Computed values

HSE06 run on P-site vacancy with F added, near the interface of Al2O3 on InP(001) terminated by In, 2.0 Å into the InP from interface 1, the upper cation-terminated (001) face of InP against Al2O3 (remark: one site in one model; one charge is only metastable; includes a wider rearrangement of the stack; its depth differs with its charge; this method missed its lab check) finished: 0/-1 trap level above the InP valence band edge = 1.93 eV, 0/-2 trap level above the InP valence band edge = 1.85 eV
TASK run on V_P near the interface of HfO2 with the In-terminated (001) face of InP, 8.0 Å into the InP from interface 1, the upper cation-terminated (001) face of InP against HfO2, at a site bonded to 4 In (remark: one site in one model; a metastable level in HSE06; not converged with the cell's size; the same calculation in HSE06 missed its lab check) finished: +3/+2 trap level above the InP valence band edge = 0.11 eV, +1/0 trap level above the InP valence band edge = 1.02 eV